- weberite-type Na₂Te₂O₇: r2SCANh theoretical Eg^dir 2.60 eV, theoretical band gap including spin-orbit coupling 2.60 eV, density ρ 5.07 g/cm^3, E_compound − E_competing phases -52 meV/atom
- Cu1 In1 Mg2 Se4 (I4̄): r2SCANh theoretical Eg^dir 1.85 eV, density ρ 4.44 g/cm^3, E_compound − E_competing phases 17 meV/atom